Computed values

C₂H₁₈CdN₂O₁₂S₂ (space group P1̄), at 1 GPa by rVV10 → average electron effective mass 0.81 m_0
MgB4 (space group Pnma), +3.6% biaxial strain in the (001) plane by r2SCAN meta-GGA (remark: doubtful: the gap is so narrow that the bands may be inverted) → hole effective mass m_h* harmonically averaged over directions 0.118 m_0
Al₆Si₅ (space group R3̄c), at 20 GPa by r2SCAN meta-GGA → theoretical minimum direct band gap 1.066 eV
TaAuGa₂ (space group P4/mmm) by HSE06 hybrid DFT → density of states within about 0.2 eV of the Fermi energy 0.227 states/eV per atom, avg. Fermi velocity v_F 7.407 10⁵ m/s
Pb5CdSe3S3 (space group P4/mmm) by r2SCAN meta-GGA → formation enthalpy -0.66 eV atom⁻¹
TaMoRu₂Ni₂Si₆ (space group Cm), uniaxial [001] strain of +1% by r2SCAN meta-GGA → density of states within about 0.4 eV of the Fermi energy 0.376 states/eV per atom, strain energy 0.530 meV per atom, stress along the uniaxial loading direction (positive for tension) 1.116 GPa
InSiP (space group R3m) by SCAN → mean atomic volume 23.5 Å^3/atom
β-MnB, +1.5% isotropic strain within the (010) plane by SevenNet-0 (machine-learned potential) → strain energy 3.332 meV per atom, average in-plane stress (tensile positive) 4.262 GPa
Be₃Cd₃SeTe₅ (space group P3m1), using the Be₃Zn₃SeTe₅ cell parameters by DFT (PBEsol) → average electron effective mass 0.20 m_0
BaMgAgGa (space group R3m), at 6 GPa by r2SCAN meta-GGA → lattice constant a 4.579 Å, unit-cell parameter c 16.47 Å, mass density 5.651 g cm⁻³, average nearest-neighbour interatomic distance 2.815 Å, shortest Ag nearest-neighbour distance 2.681 Å, longest Ag bond length in the first coordination shell 2.842 Å
Nb3Mo5 (space group P4/mmm) by HSE06 hybrid DFT → mean atomic volume 16.2 Å^3/atom
ScOI (space group C2/m) by HSE06+D3 → mean atomic volume 22.7 Å^3/atom